First-principles data

- NbZrSi₂O₈ (P1): rSCAN (remark: doubtful) density of states N(E) averaged over approximately EF ± 0.4 eV 0.339 states/eV per atom
- Zr₅Ge₃ (P6₃/mcm), +1% uniaxial strain parallel to [0001]: GGA-PBE density of states N(E) averaged over approximately EF ± 0.4 eV 0.523 states/eV per atom, uniaxial normal stress (compression negative) 2.113 GPa
- AuAg9In2 (Cmmm), -0.8% uniaxial strain along [100]: GGA-PBE density of states N(E) averaged over approximately EF ± 0.4 eV 0.287 states/eV per atom
- Ru₅Ta₃B₂ (P4/mbm), -1.2% uniaxial strain parallel to [110]: GGA-PBE density of states N(E) averaged over approximately EF ± 0.4 eV 0.259 states/eV per atom, elastic strain energy 2.495 meV per atom, uniaxial normal stress (compression negative) -4.963 GPa
- W₅GeSi₉ (Fmm2), biaxial ε∥ = -1%, (001) plane: GGA-PBE density of states N(E) averaged over approximately EF ± 0.4 eV 0.151 states/eV per atom, elastic strain energy 4.510 meV per atom, average in-plane normal stress (+ tensile, − compressive) -5.114 GPa
- NdMo6Te8 (R-3): GGA-PBEsol density of states N(E) averaged over approximately EF ± 0.4 eV 0.663 states/eV per atom, spin polarization near the Fermi level 50.47 %, max. atomic spin moment ms 3.158 Bohr magnetons
- Ag11CuSn4 (Amm2), +2.4% biaxial strain in the (001) plane, other dimensions held: GGA-PBEsol density of states N(E) averaged over approximately EF ± 0.4 eV 0.270 states/eV per atom, elastic strain energy 13.46 meV per atom, average in-plane normal stress (+ tensile, − compressive) 4.623 GPa
- Sn₃Ge₃As₈ (R-3m): r²SCAN+D3(BJ)-ATM density of states N(E) averaged over approximately EF ± 0.4 eV 0.501 states/eV per atom